Simulation summary

a near-interface V_O–H complex for a-Al2O3 on ZnO(11-20) (in the amorphous Al2O3, 0.5 Å away from interface 1) was studied in r²SCAN (remark: one site in one model; shallow levels aren't counted; the passivant doesn't stay bonded at the defect; its depth differs with its charge), where its lowest-energy charge state over the entire ZnO bandgap equals 3 e.